First-principles data

We ran GGA-PBEsol on rhombohedral LiCd5O3F5 in #160 (+1% (0001) biaxial strain, out-of-plane dimension fixed) (remark: doubtful) and found that its hole mass (harmonic mean over directions) is 1.727 m_e. When trigonal InGa3B2N6 in #156 is calculated with GGA-PBEsol, the hole mass (harmonic mean over directions) is 0.749 m_e. We ran r2SCAN meta-GGA on Zr2TiSiO8 in Cmmm and found that its hole mass (harmonic mean over directions) is 1.979 m_e, its shear modulus (Hill average) is 119.6 GPa and its Young's modulus (Hill average) is 307.7 GPa. We ran DFT-LDA on hexagonal WCrSe4 in #187 and found that its hole mass (harmonic mean over directions) is 1.398 m_e. We ran DFT-LDA on orthorhombic GeF2 (germanium difluoride) in #62 (remark: doubtful) and found that its hole mass (harmonic mean over directions) is 7.242 m_e. When rhombohedral Sc2InGaO6 in #146 (-2.25% (10-10) biaxial strain, out-of-plane dimension fixed) is calculated with GGA-PBE (remark: doubtful), the hole mass (harmonic mean over directions) is 1.979 m_e. When hexagonal boron nitride (-3% (0001) biaxial strain) is calculated with SCAN (remark: doubtful), the hole mass (harmonic mean over directions) is 0.923 m_e. We ran DFT-LDA on trigonal ScGe2SbTe5 in #156 and found that its hole mass (harmonic mean over directions) is 0.116 m_e. We ran GGA-PBEsol on monoclinic Mg4CdZnO6 in #10 and found that its hole mass (harmonic mean over directions) is 1.060 m_e. When rhombohedral Sc2YAlO6 in #146 is calculated with DFT-LDA (remark: doubtful), the hole mass (harmonic mean over directions) is 1.291 m_e. We ran optB86b-vdW on hexagonal HfS2 (hafnium disulfide) in #186 and found that its hole mass (harmonic mean over directions) is 0.791 m_e. When InBAlAs3 in Cm is calculated with PBE+D3(BJ), the hole mass (harmonic mean over directions) is 0.124 m_e.